{"formula": "Cu2ScAlSe4", "sg": "I-42m", "case": "+0.5% biaxial strain in the (001) plane", "xc": "DFT-r2SCAN", "E(ε) − E(0) [meV atom⁻¹]": 0.257, "average in-plane normal stress (+ tensile, − compressive) [GPa]": 0.360}
{"formula": "trigonal InAl2P2As", "sg": "P3m1, no. 156", "case": "biaxial ε∥ = +3%, (10-10) plane", "xc": "GFN1-xTB (tight binding)", "E(ε) − E(0) [meV atom⁻¹]": 14.48, "average in-plane normal stress (+ tensile, − compressive) [GPa]": 3.298}
{"formula": "gamma-H4NBr", "sg": "P4/nmm", "case": "-0.75% uniaxial strain along [100]", "xc": "PBEsol+D3", "E(ε) − E(0) [meV atom⁻¹]": 0.074, "uniaxial tensile stress (negative in compression) [GPa]": -0.317}
{"formula": "MAX-phase Mo2GaC", "case": "(0001) in-plane biaxial strain of +2%, no out-of-plane cell relaxation", "xc": "MACE-MPA-0 (machine-learned potential)", "E(ε) − E(0) [meV atom⁻¹]": 11.47, "average in-plane normal stress (+ tensile, − compressive) [GPa]": 6.616}